Task: estimate the r2SCAN+rVV10 result for KPd2Bi2 [C2/m].
Answer: Pd quadrupolar coupling constant CQ (absolute value) 76.5 MHz, highest-frequency Pd NQR line 20.3 MHz, principal component of the electric field gradient at the bismuth site 46.2 ×10²¹ V/m², η of the EFG at Bi 0.12, Bi quadrupolar coupling constant CQ (absolute value) 472 MHz and highest-frequency Bi NQR line 78.6 MHz

Task: estimate the r2SCAN result for LaScO2S [P4mm].
Answer: Sc quadrupolar coupling constant CQ (absolute value) 25.9 MHz, highest-frequency Sc NQR line 5.55 MHz, principal component of the electric field gradient at the oxygen site -1.33 ×10²¹ V/m², η of the EFG at O 0.11, O quadrupolar coupling constant CQ (absolute value) 0.821 MHz and highest-frequency O NQR line 0.246 MHz

Task: estimate the r2SCAN result for NaCaPO₄ [No. 63].
Answer: Ca quadrupolar coupling constant CQ (absolute value) 1.95 MHz, highest-frequency Ca NQR line 0.392 MHz, principal component of the electric field gradient at the phosphorus site -1.36 ×10²¹ V/m² and η of the EFG at P 0.85

Q: What does r2SCAN give for Ca2MnB10 [Pbam]?
A: The Mn quadrupolar coupling constant CQ (absolute value) is 63.5 MHz and the highest-frequency Mn NQR line is 18.7 MHz.